DFT results

RPBE on rescaled r2SCAN geometries gives an excess fluorine atom in a-Ta50C25N25 (mean of the supercells, without zero-point correction) (remark: not checked against measurements; an unconverged hop may be higher; for H in metallic glasses such barriers are mostly above the measured ones; a learned potential made the glass) an activation energy for permeation per atom relative to F2 gas of -0.48 eV.